SevenNet-0 (machine-learned potential) predicts that ZnIn2O4 (Pnma) (at 3 GPa) has a cell volume per atom of 13.0 Å^3/atom.
PBE gives maldonite (Au2Bi) a B0 of 103 GPa.
r2SCAN gives ordered Ge0.25Si0.75 (P-4m2) (+3% biaxial strain in the (100) plane) a cell volume per atom of 21.7 Å^3/atom.
PBE predicts that AlB2-type zirconium diboride (P6/mmm) (-1.2% biaxial strain in the (0001) plane) has a (0001) out-of-plane strain of 0.699 %.
optB88-vdW predicts that Hf2CSi (R-3m) has a cell volume per atom of 15.6 Å^3/atom.
PBE gives Mo6FeCo6 (R-3m) a cell parameter a of 4.755 Å and a unit-cell edge length c of 25.37 Å.
PBEsol gives IrPd3 (P-6m2) (at 2 GPa) a D(EF) of 1.734 states/eV per atom.
PET-OMAD-S (machine-learned potential) gives Co2HfSi2 (I4/mmm) (+2.4% uniaxial strain along [001], other dimensions held) (remark: without LO-TO splitting) a top zone-centre optical mode of 491 1/cm.
PET-OMat-S (machine-learned potential) predicts that IrRh4Al5 (P4/m) has an elastic stiffness constant C44 of 110.5 GPa, a Poisson's ratio (Voigt–Reuss–Hill average) of 0.293, a vL (polycrystal) of 5.965 km/s, a polycrystalline transverse sound velocity of 3.227 km/s and a Debye temperature ΘD from the average sound velocity of 449.8 K.
PET-OMAD-S (machine-learned potential) predicts that ScTaZnAs (Pmmn) has a ΔEf of -0.34 eV atom⁻¹.
PBE gives osbornite (titanium nitride) a density of states within about 0.2 eV of the Fermi energy of 0.406 states/eV per atom, a mean Fermi speed of 7.277 10⁵ m/s, a Hill-averaged shear modulus GH of 184.5 GPa, a Hill Young's modulus EH of 452.7 GPa, an elastic stiffness constant C11 of 570.0 GPa and an elastic stiffness constant C12 of 129.1 GPa. When it is measured, the shear modulus is 192 GPa (cubic), the Young's modulus is 350 GPa, the C11 is 625 GPa (cubic) and the C12 is 165 GPa (cubic).
PBEsol predicts that BaPbHf2O6 (P4/mmm) has a density of 9.343 g cm⁻³, a mean NN distance of 2.236 Å, a cell parameter a of 4.139 Å, a unit-cell edge length c of 8.273 Å and an average distance from the Hf site to its 6 nearest neighbors of 2.069 Å.